Compound, Space group, System, Theory, Remark, Principal ²⁷Al hyperfine coupling of smallest magnitude [MHz], Intermediate-magnitude principal value of the ²⁷Al hyperfine tensor [MHz], ²⁷Al principal hyperfine constant Aii (largest in magnitude) [MHz]
alpha-Al2O3, -, "Li atom occupying an Al lattice site, charge -1, spin 1/2, about C1 symmetry, nucleus: Al with 6 O at 1.86 to 2.01 Å, 2.01 Å from the atom with the most spin", HSE06 hybrid DFT, the isotropic part lacks core polarization, -9.23, -11.9, -12.1
wurtzite AlN, -, "defect pair of a Ge atom occupying an Al lattice site and a Ca atom occupying an Al lattice site, charge -1, spin 1/2, about C1 symmetry, nucleus: Al with 4 N at 1.83 to 1.90 Å, 3.27 Å from the atom with the most spin", HSE06 hybrid DFT, this charge is never the stable one; the isotropic part lacks core polarization, 24.0, 24.2, 31.1
B1 MgO, -, "defect pair of a N atom occupying an O lattice site and an Al atom occupying a Mg lattice site, charge +1, spin 1/2, about C2v symmetry, nucleus: Al with 5 O at 1.95 to 1.99 Å and 1 N at 1.98 Å, part of the defect, 1.98 Å from the atom with the most spin", HSE06 hybrid DFT, the isotropic part lacks core polarization, -24.7, -26.5, -26.7
hafnon (HfSiO4), -, "defect pair of a F atom occupying an O lattice site and an Al atom occupying a Si lattice site, charge -1, spin 1/2, about Cs symmetry, nucleus: Al with 3 O at 1.70 Å and 1 F at 1.74 Å, part of the defect, 3.84 Å from the atom with the most spin", HSE06 hybrid DFT, this charge is never the stable one; the isotropic part lacks core polarization, -0.01, -0.46, 0.51
rutile TiO2, "P4_2/mnm, No. 136", "defect pair of a F atom occupying an O lattice site and an Al atom occupying a Ti lattice site, charge +1, spin 1/2, about C1 symmetry, nucleus: Al with 5 O at 1.85 to 1.94 Å and 1 F at 1.92 Å, part of the defect, 1.94 Å from the atom with the most spin", HSE06 hybrid DFT, the isotropic part lacks core polarization, -17.6, -20.9, -20.9
wurtzite GaN, "P6_3mc, No. 186", "defect pair of a Ca atom occupying a Ga lattice site and an Al atom occupying a Ga lattice site, charge +1, spin 1, about C1 symmetry, nucleus: Al with 4 N at 1.85 to 1.91 Å, part of the defect, 4.0 Å from the atom with the most spin", HSE06 hybrid DFT, the isotropic part lacks core polarization, -0.62, -1.17, -1.24
o-HfO2, "Pca2_1, No. 29", "defect pair of a N atom occupying an O lattice site and an Al atom occupying a Hf lattice site, charge -1, spin 1/2, on the O site with 3 Hf at a mean 2.10 Å, about C1 symmetry, nucleus: Al with 5 O at 1.92 to 2.09 Å and 1 N at 1.97 Å, part of the defect, 1.97 Å from the atom with the most spin", HSE06 hybrid DFT, the electron may be partly the host's own; the isotropic part lacks core polarization, -35.4, -37.9, -38.1
beta-Si3N4, P63/m, "Al on Si's site next to Si on N's site, charge +1, spin 1/2, on the N site with 3 Si at a mean 1.73 Å, about C1 symmetry, nucleus: Al with 3 N at 1.77 to 1.79 Å and 1 Si at 2.49 Å, part of the defect, 2.49 Å from the atom with the most spin", HSE06 hybrid DFT, this charge is never the stable one; the isotropic part lacks core polarization, 10.5, -16.7, -17.1